Simulation summary

r²SCAN-D4/SMD//B3LYP-D4 gives Sc–O bond cleavage by HF in the scandium silicate cluster model Sc(OH)2(H2O)-OSi(OH)3 in aqueous solution (microsolvated by 3 extra waters, 1 mol/L etchant, metal binds the entering ligand first) (remark: this method missed its lab check; the change with temperature is unreliable; the metal has fewer neighbors than in many solids, so may react far more easily than its film; the metal may hold too few waters; ωB97M-V's barriers on metals are below measured ones; forms with a further bridge, which can be much lower, were left out) a lg(k/s⁻¹) per bond from Eyring theory at 80 °C and c(etchant) = 1 mol/L of 5.7.
LC-ωPBE-D3(BJ)/SMD//B3LYP-D4 gives the aqueous cleavage of the Hf-O bond of Hf(OH)3-OSi(OH)3 (a cluster model of a silicate of Hf) by H3PO4 (3 further explicit waters, etchant at 1 mol/L, a path on which the metal first binds the new group) (remark: this method missed its lab check; the change with temperature is unreliable; the metal has fewer neighbors than in many solids, so may react far more easily than its film; the metal may hold too few waters; ωB97M-V's barriers on metals are below measured ones; forms with a further bridge, which can be much lower, were left out) a lg(k/s⁻¹) per bond from Eyring theory at 80 °C and c(etchant) = 1 mol/L of 4.3.
LC-ωPBE-D3(BJ)/SMD//B3LYP-D4 predicts that oxidation of the Si-C bond of Si(OSiH3)2(OH)-CH3 (model cluster, low-k organosilicate) by aqueous PAA (with 3 extra water molecules treated explicitly, 1 mol L⁻¹ etchant, oxidation via a multistep mechanism) (remark: this method missed its lab check; the change with temperature is unreliable) has a lg(k/s⁻¹) per bond from Eyring theory at 80 °C and c(etchant) = 1 mol/L of -15.8.
PBE0-D3(BJ)/SMD//B3LYP-D4 predicts that wet-chemical oxidation of the Si-Si bond in the SiGe model cluster SiF3-Si(SiH3)(GeH3)2 by aqueous HO2⁻ (with 3 extra water molecules treated explicitly, 1 mol L⁻¹ etchant, oxidation via a multistep mechanism) (remark: this method missed its lab check; the change with temperature is unreliable) has a lg(k/s⁻¹) per bond from Eyring theory at 80 °C and c(etchant) = 1 mol/L of 6.9.
PBE0-D3(BJ)/SMD//B3LYP-D4 predicts that the aqueous cleavage of the Si-Si bond of Si(SiH3)2(OH)-SiH3 (a cluster model of silicon) by NH3 (3 further explicit waters, etchant at 1 mol/L, associative path) (remark: this method missed its lab check; the change with temperature is unreliable; rough, as its top isn't a saddle) has a lg(k/s⁻¹) per bond from Eyring theory at 80 °C and c(etchant) = 1 mol/L of -6.1.
r²SCAN-D4/SMD//B3LYP-D4 gives Si–N bond cleavage in the silicon nitride cluster model Si(NHSiH3)2(NH2)-NHSiH3 by F⁻ with NH4⁺ in aqueous solution (reactants plus 3 explicit H2O, preformed etchant complex conc. 1 M, associative mechanism) (remark: this method missed its lab check; the change with temperature is unreliable; probably overstates the barrier, as another protonated group would leave first; ωB97M-V's Si-N barriers are far below those from measured etch rates) a log10(k_Eyring/s⁻¹) per bond at 80 °C with 1 mol/L pre-associated etchant of 4.2.
ωB97M-V/C-PCM//B3LYP-D4 predicts that the aqueous cleavage of the Hf-N bond of Hf(NH2)3-NHHf(NH2)3 (a cluster model of a nitrogen-rich nitride of Hf) by F⁻ (microsolvated by 3 extra waters, 1 mol/L etchant, metal binds the entering ligand first) (remark: this method missed its lab check; the change with temperature is unreliable; another path, with a much lower barrier, may be taken instead; the metal has fewer neighbors than in many solids, so may react far more easily than its film; the metal may hold too few waters; ωB97M-V's barriers on metals are below measured ones; forms with a further bridge, which can be much lower, were left out) has a lg(k/s⁻¹) per bond from Eyring theory at 80 °C and c(etchant) = 1 mol/L of 2.7.
LC-ωPBE-D3(BJ)/SMD//B3LYP-D4 gives the aqueous cleavage of the Si-F bond of Si(OH)3-F by water (4 further explicit waters, in pure water, associative path) (remark: this method missed its lab check; the change with temperature is unreliable) a log10 of the reaction rate per bond in 1/s from the Eyring equation for pure water at 80 °C of 0.4 and a log10 of the reaction rate per bond in 1/s from the Eyring equation for pure water at 160 °C of 0.7.
PBE0-D3(BJ)/SMD//B3LYP-D4 predicts that the wet HF etch of the Si-O bond in Si(CH2CH2CF3)(CH3)2-OSiH3, a cluster representing a silylated oxide or low-k film (1 M etchant, 3 more waters treated explicitly, associative channel) (remark: this method missed its lab check; the change with temperature is unreliable) has a lg(k/s⁻¹) per bond from Eyring theory at 80 °C and c(etchant) = 1 mol/L of -5.4.
PBE0-D3(BJ)/SMD//B3LYP-D4 predicts that Si–Ge oxidation by ClO⁻(aq) in SiGe modeled as the Si(OH)3-GeH3 cluster (one-step oxidation pathway at c_etchant = 1 M, model with 3 additional explicit H₂O) (remark: this method missed its lab check; the change with temperature is unreliable; only the oxidant's O transfer was searched, and its Cl transfer may be much faster; ωB97M-V's barriers for Ge and SiGe are far above those from measured etch rates) has a lg(k/s⁻¹) per bond from Eyring theory at 80 °C and c(etchant) = 1 mol/L of 4.9.
LC-ωPBE-D3(BJ)/SMD//B3LYP-D4 gives Ge(GeH3)(SiH3)2-H + OH⁻ (aqueous Ge-H cleavage, SiGe cluster model) (direct mechanism with no adduct intermediate, 3 additional explicit waters, etchant concentration 1 mol/L) (remark: this method missed its lab check; the change with temperature is unreliable; ωB97M-V's barriers for Ge and SiGe are far above those from measured etch rates) a lg(k/s⁻¹) per bond from Eyring theory at 80 °C and c(etchant) = 1 mol/L of -8.9.
ωB97M-V/C-PCM//B3LYP-D4 predicts that Si–O bond cleavage in Si(OH)2F-OSi(OH)3 (a cluster model of SiO2) by H3PO4 in aqueous solution (without additional explicit water molecules, etchant 1 mol L⁻¹, associative route) (remark: this method missed its lab check; the change with temperature is unreliable) has a lg(k/s⁻¹) per bond from Eyring theory at 80 °C and c(etchant) = 1 mol/L of 2.9 and a lg(k/s⁻¹) per bond from Eyring theory at 160 °C and c(etchant) = 1 mol/L of 2.9.
LC-ωPBE-D3(BJ)/SMD//B3LYP-D4 gives the aqueous cleavage of the Si-O bond of SiF3-OSi(OH)3 (a cluster model of SiO2) by water (helped by HF) (3 further explicit waters, etchant at 1 mol/L, associative path) (remark: this method missed its lab check; the change with temperature is unreliable; another of the molecules may react from a side branch more easily) a lg(k/s⁻¹) per bond from Eyring theory at 80 °C and c(etchant) = 1 mol/L of 5.1.
LC-ωPBE-D3(BJ)/SMD//B3LYP-D4 gives HF2⁻-mediated Si–Ge bond breaking with NH4⁺ participation in the SiGe model compound SiH3-GeH3 in water (reactants plus 3 explicit H2O, preformed etchant complex conc. 1 M, associative mechanism) (remark: this method missed its lab check; the change with temperature is unreliable; rough, as its top isn't a saddle; ωB97M-V's barriers for Ge and SiGe are far above those from measured etch rates) a log10(k_Eyring/s⁻¹) per bond at 80 °C with 1 mol/L pre-associated etchant of -3.5.
ωB97M-V/C-PCM//B3LYP-D4 gives Si–O bond cleavage in Si(OH)3-OSi(OH)2F (a cluster model of SiO2) by HF2⁻ in aqueous solution (1 M etchant, 3 more waters treated explicitly, associative channel) (remark: this method missed its lab check; the change with temperature is unreliable) a lg(k/s⁻¹) per bond from Eyring theory at 80 °C and c(etchant) = 1 mol/L of 4.8.
ωB97M-V/C-PCM//B3LYP-D4 predicts that aq. Cl2 oxidation of Ga(OH)2(H2O)-PH2 (Ga-P bond, GaP cluster model) (with 3 extra water molecules treated explicitly, 1 mol L⁻¹ etchant, oxidation via a multistep mechanism) (remark: this method missed its lab check; the change with temperature is unreliable; rough, as its top isn't a saddle; the metal has fewer neighbors than in many solids, so may react far more easily than its film; the metal may hold too few waters; ωB97M-V's barriers on metals are below measured ones) has a lg(k/s⁻¹) per bond from Eyring theory at 80 °C and c(etchant) = 1 mol/L of 12.7.
ωB97M-V/C-PCM//B3LYP-D4 predicts that the aqueous cleavage of the Ge-O bond of Ge(GeH3)3-OH (a cluster model of germanium) by acid hydrolysis with H3O⁺ (3 further explicit waters, etchant at 1 mol/L, associative path) (remark: this method missed its lab check; the change with temperature is unreliable; the vibrations don't confirm a saddle) has a lg(k/s⁻¹) per bond from Eyring theory at 80 °C and c(etchant) = 1 mol/L of 5.4 and a lg(k/s⁻¹) per bond from Eyring theory at 160 °C and c(etchant) = 1 mol/L of 5.0.